formula  case  theory  remark  result
As dangling bond backed by one each of As, Ga and In, with an O atom added, near the interface of Al$_2$O$_3$ on As-terminated In$_{0.5}$Ga$_{0.5}$As(001)  0.9 Å below the upper Al$_2$O$_3$/As-terminated In$_{0.5}$Ga$_{0.5}$As(001) interface (interface 1), in the In$_{0.5}$Ga$_{0.5}$As  HISS  one site in one model; the carrier is trapped on other atoms nearby; the site was built around H, so may be tight; a lower structure may be missing; the passivant also bonds to other atoms; not checked against measurements  oxygen binding energy (positive when bound, relative to the free atom) for a charge-conserving reaction at q = 0 4.36 eV; oxygen binding energy referenced to the free atom (Fermi energy at the In$_{0.5}$Ga$_{0.5}$As valence-band maximum, positive if favourable) 5.11 eV
Ge dangling bond (backed by three O) with added O near the interface of GeO2 on Ge(001)  3.6 Å deep in a-GeO$_2$, measured from interface 2  r2SCAN  one site in one model; a nearby site is lower; a lower state of another sort isn't counted; the site was built around H, so may be tight; a lower structure may be missing; the passivant also bonds to other atoms; not checked against measurements  binding energy relative to an isolated O atom with the Fermi level at the Ge valence band maximum (positive = bound) 5.40 eV